Ti4TaRh3 [P4/mmm] / r2SCAN+rVV10 / density of states within about 0.2 eV of the Fermi level 0.961 states/eV per atom
Mg2Sc3AlO8 [R-3m] / r2SCAN / formation energy -3.45 eV/atom
Cs2AuI [R-3m] / PBEsol (remark: without LO-TO splitting) / highest zone-center phonon 66 cm-1
Pb3SnS4 [R-3m], at 2 GPa / r2SCAN / lattice constant a 4.151 Å / lattice constant c 40.69 Å / density 7.127 g/cm³ / mean distance to the nearest neighbour 2.926 Å / shortest distance from Pb to its first shell of neighbours 2.949 Å / longest distance from Pb to its first shell of neighbours 2.956 Å
Zr6ScGa2N3 [C2/m] / MACE-MPA-0 (machine-learned potential) / shear modulus (Hill average) 51.29 GPa / Young's modulus (Hill average) 133.4 GPa / Poisson's ratio (Hill average) 0.301 / longitudinal speed of sound in a polycrystal 5.309 km/s / transverse speed of sound in a polycrystal 2.834 km/s / elastic Debye temperature 368.2 K
HfIrCuIn [F-43m] / HSE06 (remark: without LO-TO splitting) / highest zone-center phonon 160 cm-1
Sc2InY2N5 [I4mm] / LDA (remark: doubtful: it includes the strain energy of another functional's geometry) / formation energy -1.75 eV/atom
Ni7Ag [Fm-3m], in the unit cell of Pd7Ag / r2SCAN-L / magnetic moment 0.64 μB/atom
Nb5Hf [C2/m], -1.5% axial strain along [100] at fixed cross-section / SOGGA11 / density of states within about 0.2 eV of the Fermi level 1.465 states/eV per atom
LiGaSeS [I212121], (001) plane strained biaxially by -1.5% / r2SCAN / energy relative to the unstrained cell 1.385 meV/atom / mean in-plane stress, positive in tension -0.702 GPa
VPd3Se4 [P-43m] / r2SCAN / formation energy -0.47 eV/atom
CaMnF6 [R-3m] / vdW-DF-C09 (remark: doubtful: it includes the strain energy of another functional's geometry) / formation energy -3.14 eV/atom
Hf2TaSe4Te2 [P3m1] / rVV10 / elastic constant C33 45.48 GPa / elastic constant C44 12.57 GPa / Poisson's ratio (Hill average) 0.242
YAuC2 [Amm2], in the unit cell of YRhC2 / SCAN+rVV10 / density of states within about 0.2 eV of the Fermi level 0.221 states/eV per atom / mean Fermi velocity 5.484 10⁵ m/s
Ni3Au3Ag2 [Fmm2] / PBEsol / bulk modulus 170 GPa
MgCu2In2S5 [Cm], (010) plane strained biaxially by +4.5% / TASK / theoretical smallest direct gap 0.558 eV